First-principles data

Ca7Nb2O12(01-12) (R32) was studied in r²SCAN (remark: on (01−12), with the saddle 0.11 eV below the gas), where its E_a(H2(g) dissociative adsorption, r2SCAN) equals 0 eV.